Calculated properties

Q: What does r2SCAN give for Na3GaO4 (space group #2)?
A: The theoretical band gap E_g is 3.04 eV.